Simulation summary

Crystal	Case	Theory	Remark	Harm. freq. [cm^-1]
SiO2 (amorphous, surface OH: 4.1 nm⁻²)	band of the antisymmetric Si-O stretch of O bonded to two Si (one mode per cell) at the reacting site after the step O-H* + SiH3(NiPr2) → O-SiH3* + HNiPr2, 1.5 nm² surface cell	rev-vdW-DF2	such values missed their lab check in r2SCAN+rVV10; one small patch, and a learned potential made the glass; the product may have lower forms	1081